## monoclinic Ni₂Pt₄Co₃ in C2/m
MACE-MPA-0 (machine-learned potential) results
bulk modulus B: 233 GPa